Simulation summary

SrCuZnF6 in C2; DFT (r2SCAN); bulk modulus K 57 GPa
NiPt3Al in Cmcm; DFT (r2SCAN); site-projected magnetic moment of Ni 0.87 μB
CsK2HgCl5 in Immm; r2SCAN+rVV10; EFG tensor eigenvalue Vzz for Cs 4.33 ×10²¹ V/m²; asymmetry parameter of the electric field gradient at Cs 0.52; magnitude of the Cs quadrupole coupling constant 0.359 MHz; highest pure quadrupole resonance frequency of cesium 0.075 MHz; EFG tensor eigenvalue Vzz for K -1.20 ×10²¹ V/m²; asymmetry parameter of the electric field gradient at K 0.23
MgZrPd2Ag2In2 in P-4m2; DFT (r2SCAN); interband contribution to ε2 at 0.5 eV 73; interband contribution to ε2 at 0.75 eV 41; interband contribution to ε2 at 1 eV 25; interband contribution to ε2 at 1.25 eV 27; interband contribution to ε2 at 1.5 eV 23; interband contribution to ε2 at 2 eV 14